orthorhombic IrCoSi2 [Pmc21] by SevenNet-l3i5 (machine-learned potential) → atomic volume 13 Å^3/atom
trigonal SnSi11 [P3m1], P at the Si position (site 7 of 11), 1 in 44 by PBEsol → calculated energy of the lowest unoccupied state relative to the highest occupied state 0.000 eV